{"formula": "the gas-phase reaction Al(NHMe)3 → AlH(NHMe)2 + HN=CH2", "xc": "CCSD(T)//PBE0-D3(BJ)", "remark": "not checked against measurements", "Δ‡H at 298 K (one step) [kJ/mol]": 193.3}
{"formula": "unsupported 6-cation-layer HfO₂ (1̄11) slab cleaved from the monoclinic P21/c phase", "case": "adsorbate-free, 1 Be substituted for Hf and 1 O removed per 44 Å² cell, Be one cation layer below the outermost", "xc": "r²SCAN on r²SCAN+rVV10 geometries", "remark": "the same calculation in r2SCAN+rVV10 missed its lab check", "segregation energy from the film's middle (negative if favorable) [eV per Be]": -0.492}
{"formula": "gaseous SiHClBr2", "case": "name: dibromochlorosilane", "xc": "CCSD(T)//ωB97X-D3(BJ)", "ionisation energy (vertical) [eV]": 11.01, "adiabatic ionization energy [eV]": 10.49}
{"formula": "pristine Cu(100)", "case": "reaction Hf(NEtMe)4 → Hf(NEtMe)3* + NEtMe* (Hf(NEtMe)4 = tetrakis(ethylmethylamido)hafnium), in-plane cell area 1.01 nm², pressure of the gas 10 Pa", "xc": "transition-state theory on optB88-vdW//r²SCAN+rVV10", "remark": "r2SCAN+rVV10 missed its lab check on sticking probabilities; crowded by its periodic images", "Ea(from adsorbed state, 250 °C) in the Arrhenius rate law [eV]": 0.52, "log10 of the rate constant from the adsorbed state in s⁻¹ at 250 °C": 7.4, "lg(k_rev/s⁻¹), T = 250 °C": 3.6, "log10 of the gross forward rate per site in s⁻¹ at 250 °C, not corrected for the reverse reaction": 4.0}